First-principles data

MnPd2Cu (space group P4/mmm, no. 123) by r2SCAN -> ρλ figure of merit along the worst transport axis 13.0 ×10⁻¹⁶ Ω m², spin polarisation of the current 40 %